Computed values

When the band of the antisymmetric deformation of CH3 bonded to C (12 modes per cell) at the reacting site after the step O-H* + Mo(NtBu)2(NMe2)2 → O-Mo(NtBu)2(NMe2)* + HNMe2 on α-cristobalite SiO2(101) with a single-silanol density of 4.9 nm⁻² (1.6 nm² per periodic cell) is calculated with DFT-PBEsol (remark: not checked against measurements; the product may have lower forms), the integrated IR absorption intensity per cell, polarised along the surface normal is 16 km/mol.
When a carbon–vacancy defect pair (C_N–V_N) in disilicon dinitride oxide (Cmc21) (charge -1, spin 1/2, about C1 symmetry, nucleus: Si with 1 O at 1.62 Å and 3 N at 1.70 to 1.72 Å, 2.95 Å from the atom with the most spin) is calculated with DD-PBE0 on HSE06 geometries (remark: the isotropic part lacks core polarization), the ²⁹Si isotropic hyperfine coupling constant is -32.0 MHz and the axial spin-dipolar term b of the ²⁹Si A-tensor (A∥ = a_iso + 2b) is -2.29 MHz.
When the removal of one surface atom as SiBr2(g) on initially bare Si(100), with buckled dimers (p(2×2)), after adsorbing 5.1 HBr per nm² (1.18 nm² cell) is calculated with HSE06//r2SCAN+rVV10 (remark: not checked against measurements; a rebuilt layer, which a real surface needn't reach; an upper bound), the removal energy of the most easily removed site found, with surface species providing any ligands is 3.05 eV.
We ran ωB97M-V//ωB97X-D3(BJ) on the gas-phase dissociation AlMe3(CO)⁻ → AlMe2(CO) + CH3⁻ (remark: not checked against measurements) and found that its dissociation energy D_0 is 3.56 eV.
When the aqueous cleavage of the Si-As bond of SiH2(OH)-AsH2 (a cluster model of arsenic-doped silicon) by F⁻ (extra explicit waters: 3, etchant: 1 M, mechanism: associative) is calculated with ωB97M-V/C-PCM//B3LYP-D4 (remark: this method missed its lab check), the Gibbs free energy barrier at 25 °C (largest rise from the reactants or any preceding minimum) is 36.3 kJ mol⁻¹ and the log10 of the Eyring rate constant per bond (s⁻¹) at 25 °C and 1 M etchant is 6.4.
We ran DFT-r2SCAN on a tin–vacancy defect pair (Sn_Ga–V_O) in indium gallium zinc oxide (P2/m) (Ga and Zn ordered in rows, charge +1, on the O site with 2 Ga at 1.88 to 2.15 Å and 2 Zn at 1.97 Å, atom: Zn with 4 O at 1.96 to 2.23 Å, 2.0 Å from the defect) and found that its Zn Bader charge q (ground state) is 1.20 e and its Bader charge difference Δq of Zn (defective minus pristine crystal) is -0.13 e.
We ran transition-state theory on optB88-vdW//r2SCAN+rVV10 on the reaction C5H7O2* + H* → Hacac at a full inhibitor layer of acetylacetone (enol) (bound by Hacac + OH* → C5H7O2* + H2O; 3.3 per nm²) on OH-terminated amorphous HfO2 (6.7 OH nm⁻²) (in-plane cell area 1.19 nm²) (remark: r2SCAN+rVV10 missed its lab check on layers' densities and losses; one patch of a glass that a learned potential made; the loss may only thin the layer) and found that its lg(r_net / s⁻¹) per site, competing pathways excluded, T = 150 °C is -10.2, its lg(r_net / s⁻¹) per site, competing pathways excluded, T = 250 °C is -4.5, its lg(r_net / s⁻¹) per site, competing pathways excluded, T = 350 °C is -0.7 and its lg(r_net / s⁻¹) per site, competing pathways excluded, T = 450 °C is 2.0.
We ran RPBE//r2SCAN+rVV10 on the reaction 1/2 Cl2(g) → Cl(surface) on initially bare Al(100), after adsorbing 0.8 Cl per nm² (1.27 nm² cell) (remark: r2SCAN+rVV10 missed its lab check) and found that its mean reaction energy between zero coverage and this coverage is -1.75 eV.
When an ordered monolayer of the phosphonic acid C12H27O3P (R-PO(OH)2 → RPO3* + H2, R = dodecyl) on bare W(110) (4.72 molecules per nm², 1 per cell) is calculated with rev-vdW-DF2 (remark: this kind of calculation missed its lab check; such changes were mostly too negative), the coating-induced work function change is -1.74 eV.
We ran r2SCAN-D4//ωB97X-D3(BJ) on the gas-phase electron-impact dissociative ionization GeClBr + e⁻ → Cl⁺ + GeBr + 2e⁻ (remark: not checked against measurements) and found that its reaction threshold energy from thermochemistry at 0 K is 17.10 eV.
When the Al_Hf–V_O defect pair at a 90° head-to-tail domain wall on the (011) plane of ferroelectric Hf0.5Zr0.5O2 (Pca21) (a twin that exchanges b and c, by the operation (a,c,b), cations ordered in planes that alternate along a, charge +1, defect at (0, 0, 0) and (0.25, -0.25, -0.25) of the non-polar parent's cell, 3-fold O site, one defect per 75 Å² of wall) is calculated with LDA on r2SCAN+rVV10 geometries (remark: not checked against measurements; the periodic cell distorts the wall's potential step; uncorrected for its images' field, which can attract the wall), the abs(ΔE) between the two domains is 0.000 eV.
We ran RPBE on rescaled PBEsol geometries on the Cd solute atom at the (111) surface of nickel (Fm-3m) (close-packed, square-faceted A steps separated by 12.0 Å terraces on unreconstructed vicinal (557), one Cd for every 7.3 Å of step) (remark: not checked against measurements) and found that its E_terrace − E_step (total energies at the most stable site of each kind, positive if the step is preferred) is 0.38 eV, its change in step energy per unit length on moving Cd from the terrace to the step is -50 meV/Å, its dilute-limit Boltzmann estimate of log10(best step site occupancy/best terrace site occupancy) at 25 °C is 6.4, its dilute-limit Boltzmann estimate of log10(best step site occupancy/best terrace site occupancy) at 200 °C is 4.0 and its dilute-limit Boltzmann estimate of log10(best step site occupancy/best terrace site occupancy) at 400 °C is 2.8.
We ran r2SCAN + Boltzmann transport with a constant relaxation time on La2Pd2In (P4/mbm) (r2SCAN-relaxed structure) (remark: this method missed its lab check on Hall coefficients for a constant mean free path; the mean Hall coefficient's sign depends on the scattering that is assumed) and found that its ordinary low-field Hall coefficient R_H for B ∥ a at 295 K (negative for electrons) is -1.40 ×10⁻¹⁰ m³/C, its normal Hall coefficient at 295 K in a weak magnetic field parallel to c (negative for n-type conduction) is -1.07 ×10⁻¹⁰ m³/C and its ordinary ⟨R_H⟩ (295 K, B → 0, orientation average) is -1.29 ×10⁻¹⁰ m³/C.
When tungsten in an interstitial position (W_i) in lead zirconate titanate 50/50 (R3m) (best-case growth conditions for incorporation, μ_W = -2.56 eV with the elemental standard state as zero) is calculated with r2SCAN with HSE06 band edges (remark: a lower state may be missing; not checked against measurements), the ΔE_f(q = +5) with the Fermi energy at the VBM is -5.10 eV, the ΔE_f(q = +4) with the Fermi energy at the VBM is -3.11 eV, the ΔE_f(q = +3) with the Fermi energy at the VBM is -0.75 eV, the ΔE_f(q = +2) with the Fermi energy at the VBM is 1.80 eV, the ΔE_f(q = +1) with the Fermi energy at the VBM is 4.51 eV and the ΔE_f(q = 0) with the Fermi energy at the VBM is 7.45 eV.
We ran r2SCAN on PBEsol geometries on C atoms dispersed at random in the lattice interstices of titanium disilicide (Fddd) (6.2 defects per 100 lattice sites) (remark: a cell changed shape, which a film might not allow) and found that its g(E_F), electronic density of states per atom at the Fermi level is 0.28 states/(eV atom).
When F_i in a-In-Ga-O (In:Ga = 1:5) (averaged across sites, E_F at the CBM, relative to half the F2 energy) is calculated with HSE06 (relaxed in HSE06) (remark: a learned potential made the glass; not checked against measurements), the E_f (q = -1) is -3.33 eV.
We ran r2SCAN ΔSCF on a Ga atom (with a share of the trapped electrons; neighbours O at 1.85, 1.87 and 1.91 Å; nearest metal In at 2.69 Å; 5.87 Å from the defect) at interstitial H (charge -1; as a hydroxyl; nearest metals Zn at 2.5 Å, In at 2.6 Å, In at 2.6 Å, Zn at 2.9 Å and Ga at 3.0 Å) in amorphous In-Ga-Zn oxide (In:Ga:Zn = 2:2:1) (remark: not checked against measurements; a learned potential made the glass; metals trap two of the electrons, and in HSE06 such forms are almost never as stable as charge +1; includes a lasting rearrangement of the glass; without the cell's charged background, about 0.2 eV higher per unit of positive charge) and found that its ΔBE(Ga 2p) relative to the Ga mean in the defect-free film is -0.79 eV.
We ran harmonic transition-state theory on optB88-vdW//rev-vdW-DF2 on cyclo[CH2CH2CH2CHCH]* → cyclo[CH2CH2CHCHCH]* + H* on Ir(211) (remark: the same calculation in rev-vdW-DF2 missed its lab check on barriers) and found that its decadic logarithm of the forward rate coefficient in s⁻¹ at 200 °C is 10.9, its decadic logarithm of the forward rate coefficient in s⁻¹ at 300 °C is 11.3, its decadic logarithm of the forward rate coefficient in s⁻¹ at 400 °C is 11.6, its log10 of the reverse rate constant in s⁻¹ at 300 °C, per site at unit coverages is 4.7 and its log10 of the reactive sticking coefficient at 300 °C is 0.0.
We ran optB88-vdW//rev-vdW-DF2 on the reaction Si(CH3)(CHCH2)* → SiCHCH2* + CH3* on Al-terminated θ-CuAl2(001) (remark: the same calculation in rev-vdW-DF2 missed its lab check) and found that its energy barrier for the surface reaction from the adsorbed initial state is 1.29 eV.
When ZrGa2 (Cmmm) (r2SCAN structure, axes a < c < b) is calculated with r2SCAN + spin-orbit coupling + Boltzmann transport with a constant mean free path (remark: the same calculation in r2SCAN missed its lab check; a component's sign depends on the scattering that is assumed), the ordinary low-field Hall coefficient R_H for B ∥ a at 295 K (negative for electrons) is 1.71 ×10⁻¹⁰ m³/C, the ordinary R_H (B ∥ b, B → 0, 295 K) is 6.69 ×10⁻¹⁰ m³/C, the normal Hall coefficient at 295 K in a weak magnetic field parallel to c (negative for n-type conduction) is 3.74 ×10⁻¹⁰ m³/C and the ordinary ⟨R_H⟩ (295 K, B → 0, orientation average) is 4.05 ×10⁻¹⁰ m³/C.
When an unsupported 0.94-nm-thick nanosheet with (110) faces, made of metallic rhodium (Fm-3m) (number of atomic layers: 7, T: 300 K, transport axis: [1-10]) is calculated with DFT-r2SCAN (remark: not checked against measurements; magnetic here, unlike the bulk, perhaps spuriously; functionals differ widely on its moments; another spin state competes), the ballistic conductance divided by width (G_b/W) is 21.3 G₀/nm, the ballistic electrical conductance divided by cross-section area is 1.76 ×10¹⁵ S/m², the (G_bal/A)/(G_bal/A)_bulk is 0.759, the ratio of electrical conductivity to that of the bulk for a common constant relaxation time is 0.619 and the majority-spin fraction of the ballistic conductance is 57 %.
When Mo-site Ti paired with a neighbouring Se vacancy in free-standing ML 2H-MoSe2 is calculated with rev-vdW-DF2 (remark: a lower bound, as the guest's own compounds aren't counted; not checked against measurements), the E_f(q = 0), Mo-rich, μ_Ti = μ(hcp Ti) is 1.20 eV and the E_f(q = 0), Se-rich, μ_Ti = μ(hcp Ti) is 0.28 eV.
We ran TASK on r2SCAN+rVV10 geometries on a shorted capacitor of tetragonal (P4mm) PbZr0.5Ti0.5O3 (001) between SrO-ended SrRuO3(001) electrodes (17 cation planes thick, ending in (Zr,Ti)O2, ordered alloy, cubic perovskite SrRuO3 strained to fit the film, abrupt single-domain model) (remark: the same calculation in r2SCAN+rVV10 missed its lab check; sensitive to spin; a band edge is near the Fermi level in r2SCAN+rVV10, so carriers may spill into the film; includes any change in the interface's bonding) and found that its n-type Schottky barrier for P away from the electrode relative to P toward it is 2.32 eV.
We ran transition-state theory on r2SCAN+rVV10 on the reaction MoO2Cl2 → MoO2Cl* + Cl* at a full inhibitor layer of butylphosphonic acid (bound by BuPO3H2 → PC4H10O3* + ½ H2; 5.6 per nm²) on bare TiN(100) (1.78 nm² cell, gas at 10 Pa) (remark: not checked against measurements; from a constrained structure, not a true saddle; its electronic state is in doubt; the final products' energy is unknown; with estimated vibrations) and found that its lg(r_net / s⁻¹) per site, competing pathways excluded, T = 250 °C is -57.4, its lg(r_net / s⁻¹) per site, competing pathways excluded, T = 400 °C is -45.1 and its lg(r_net / s⁻¹) per site, competing pathways excluded, T = 550 °C is -37.2.
We ran rev-vdW-DF2 on the reaction Ru(EtCp)2* + O* → Ru(cyclo[C(CH2CH3)CCHCHCH])(EtCp)* + OH* on Ru(10-15) (remark: this method missed its lab check) and found that its barrier height from the separately adsorbed reactants is 1.27 eV.
When the gas-phase dissociative ionization e⁻ + Si(SiMe3)Cl2 → SiCl2 + SiMe3⁺ + 2 e⁻ is calculated with r2SCAN-D4//ωB97X-D3(BJ) (remark: not checked against measurements), the reaction threshold energy from thermochemistry at 0 K is 8.22 eV.
We ran PBEsol on r2SCAN geometries on an additional sodium atom in the amorphous Na2Si2O5 matrix (charge state +1, averaged over cells) (remark: not checked against measurements; a learned potential made the glass) and found that its overall barrier to travel 10 Å from the most stable position is 0.90 eV.
When gaseous PH2(SiH3)⁺ (doublet, cation of: (silyl)phosphine) is calculated with ωB97X-D3(BJ), the centre-to-ligand P–H distance is 1.402 angstrom, the internuclear separation R(P–Si) is 2.306 angstrom, the H–P–H valence angle is 107 °, the minimum H-P-Si angle is 119 ° and the maximum H–P–Si valence angle is 120 °.
We ran harmonic transition-state theory on rev-vdW-DF2 on the reaction CH3N(CH2)CH3* → CH3N(CH)CH3* + H* on Al/Co-terminated CoAl(110) (remark: this method missed its lab check on barriers) and found that its decadic logarithm of the forward rate coefficient in s⁻¹ at 200 °C is 11.7, its decadic logarithm of the forward rate coefficient in s⁻¹ at 300 °C is 12.0, its decadic logarithm of the forward rate coefficient in s⁻¹ at 400 °C is 12.2 and its log10 of the reverse rate constant in s⁻¹ at 300 °C, per site at unit coverages is 7.8.
When one Ar atom in Al3O3N (amorphous) (min.-energy site, 1 cell, d(center–nearest atom) = 2.08 Å in pristine glass, min. contact d(Ar···Al) = 2.39 Å) is calculated with PBE0-D3(BJ) on r2SCAN+rVV10 geometries (remark: not checked against measurements; a learned potential made the glass), the dissolution energy (referenced to the free gas, negative if favorable) is 2.21 eV.
When an N atom (in C6H18HfN3; bonded to 2 C and Hf, and to Ga of the surface; one of 2 alike) of the adsorbed product of the step Hf(NMe2)4 → Hf(NMe2)3* + NMe2* on bare GaN(10-10) (coverage 1.01 per nm²) is calculated with r2SCAN on r2SCAN+rVV10 geometries (remark: the product may have lower forms), the ground-state QTAIM charge of N is -1.27 e, the Bader charge on core-ionised N, counting the hole's positive charge is -1.21 e, the ΔN_Bader of the adsorbate (core-hole state minus ground state, overestimates charge transfer) is 0.28 and the difference between the highest and lowest initial-state N 1s shifts of like atoms is 0.08 eV.
We ran r2SCAN+rVV10 on the ligand transfer O* + SO2Cl2 → O-SO2Cl* + Cl*, which hands Cl to a top Al atom (originally bonded to 3 O) on clean a-Al2O3 (1.11 nm² slab cell) (remark: one patch of a glass that a learned potential made) and found that its zero-point correction to the activation barrier from the adsorbed state is -0.04 eV, its zero-point contribution to the energy of the transition state above the separated reactants is 0.01 eV, its ΔZPE_ads (before reaction) is 0.05 eV and its zero-point energy correction to the reaction energy, from separated reactants to product is 0.06 eV.